Simulation summary

With r²SCAN+U, we obtain for GaV2O5 (space group P-1) a G-modulus of 91 GPa and a Young's modulus of 239 GPa.
Calculations on monoclinic bismuth zirconium oxide (Bi₂Zr₄O₁₁) (space group C2/c, monoclinic) with HSE06 with spin-orbit coupling where it matters, at 300 K yield an n-type DOS effective mass md* at the HSE06 level of 1.08 mₑ.
Calculations on orthorhombic scandium chromium oxide (ScCrO₃) (space group Pnma, orthorhombic) with HSE06 yield a calculated Eg (direct) of 4.34 eV.
With r2SCAN, we obtain for CuAu-ordered AlGaAs₂ an average volume per atom of 22.8 Å^3/atom.
Calculations on tetragonal magnesium mercury zinc selenide (MgHgZn₂Se₄) (space group I4̄2m, tetragonal) with r²SCAN+rVV10 yield a wavenumber of the lowest optical phonon at the Γ point of 41 1/cm and an ω_max(Γ) with LO–TO splitting of 329 1/cm.
Calculations on trigonal intermetallic Ir₂Pt (space group P3̄m1, trigonal) with r2SCAN yield a lowest E_f (antisite pair) of 0.17 eV.
With r²SCAN+rVV10, we obtain for Cu2GaAlTe4 (space group I-4) a volumetric mass density of 5.65 g/cm3, an energy relative to competing phases of 1 meV/atom and an atomisation energy per atom of 3.49 eV per atom.
With r2SCAN, we obtain for TmCuAgIn (space group F-43m) a G-modulus of 35 GPa and a Young's modulus of 93 GPa.